{"compound": "face-centered cubic Ir", "system": "(211) surface plane", "method": "DFT-r2SCAN", "work function [eV]": 5.29, "expt.": "Ir (Fm-3m): work function 5.3 eV (polycrystal, Richardson value with fitted prefactor, thermionic emission)"}
{"compound": "tetragonal Zr4GaP", "space_group": "#124", "system": "(211) surface plane", "method": "r2SCAN+rVV10", "work function [eV]": 4.03}
{"compound": "monoclinic Sc3AsTe3", "space_group": "#11", "system": "(001) surface plane", "method": "r2SCAN+rVV10", "work function [eV]": 5.05}
{"compound": "Ti4Ta2Nb5", "space_group": "P-1", "system": "(01-4) surface", "method": "DFT-r2SCAN", "work function [eV]": 4.45}